First-principles data

reaction Mo((CH3)3CN)(N(CH3)2)* → Mo((CH3)3CN)* + N(CH3)2* on Mo(111) by rev-vdW-DF2 (remark: this method puts whole depositions too far uphill) → reaction energy (each species adsorbed separately) 0.42 eV
dissociation of adsorbed ZnF into adsorbed Zn and F on W(110) by optB88-vdW//rev-vdW-DF2 (remark: this method puts whole depositions too far uphill) → reaction energy (each species adsorbed separately) -0.25 eV
C2H2* + O* → CHC* + OH* step on the (10-11) surface of Ru by optB88-vdW//rev-vdW-DF2 (remark: not checked against measurements) → reaction energy (each species adsorbed separately) 0.35 eV
reaction AlH(MeCp)* → AlH* + (MeCp)* on Al/Sc-terminated Al3Sc(111) by optB88-vdW//rev-vdW-DF2 (remark: this method puts whole depositions too far uphill) → reaction energy (each species adsorbed separately) -0.35 eV